Computed values

At the r²SCAN ΔSCF on r²SCAN+rVV10 geometries level, an O atom (in C4H13N2OTi; bonded to H and Ti; accepting an H bond from O) of the adsorbed product of the step O-Ti(NMe2)3* + H2O → O-Ti(NMe2)2(OH)* + HNMe2 (earlier: Ti(NMe2)4 binds at O-H and loses NMe2 as HNMe2) on hydroxylated hexagonal La2O3(0001), with 10.0 OH per nm² (coverage 0.83 per nm²) (remark: not checked against measurements; one of several forms of this termination; the surface is metastable, as it has a lower form; the product may have lower forms; a little less sure, as it converged slowly) shows a core-level O 1s binding-energy shift (relative to O bonded to 2 H in gaseous H2O) of -4.99 eV and a final-state (screening) part of the O 1s shift (relative to O bonded to 2 H in gaseous H2O) of -3.28 eV. At the ωB97M-V/SMD//B3LYP-D4 level, the aqueous cleavage of the Si-O bond of Si(OSiH3)(OH)2-OSiH3 (a cluster model of SiO2) by H3PO4 (6 further explicit waters, etchant at 1 mol/L, associative path) (remark: this method missed its lab check) shows an electronic energy of the reactant complex relative to the separated reactants of -55.7 kJ/mol, an electronic energy of the first transition state relative to the separated reactants (Si-O forms) of -18.2 kJ/mol, an electronic energy of the first intermediate relative to the separated reactants (adduct) of -31.9 kJ/mol, an electronic energy of the second transition state relative to the separated reactants (H transfer) of -6.3 kJ/mol, an electronic energy of the second intermediate relative to the separated reactants (adduct) of -20.0 kJ/mol and an electronic energy of the third transition state relative to the separated reactants (Si-O breaks) of -14.1 kJ/mol. According to r²SCAN+rVV10 with HSE06 band edges, Au incorporated on the Ge sublattice in orthorhombic germanium(II) selenide (optimal growth conditions for doping, Au at 0 eV and Ge at 0 eV on a chemical-potential scale where the pure elements are 0) (remark: not checked against measurements) has a formation energy with Fermi level at valence band top (charge +3) of 2.23 eV, a formation energy with Fermi level at valence band top (charge 0) of 1.47 eV, a formation energy with Fermi level at valence band top (charge -1) of 1.52 eV, a formation energy with Fermi level at valence band top (charge -2) of 2.73 eV, a formation energy with Fermi level at valence band top (charge -3) of 3.72 eV and a formation energy with Fermi level in mid gap of 0.85 eV. According to HISS, an O vacancy with 2 N in place of 2 O beside it near the interface of monoclinic HfO2(001) on amorphous SiO2 (distance to interface 1 = 0.2 Å, in m-HfO2) (remark: one site in one model; the defect moves or rebonds away from this site; involves a charge at which two N have bonded as N2 or its anion; includes a wider rearrangement of the stack; not checked against measurements) has a passivation reaction energy (negative if exothermic) exchanging atoms with N2 molecules and O2 molecules (Fermi level at mid-gap of monoclinic HfO2) of 9.65 eV.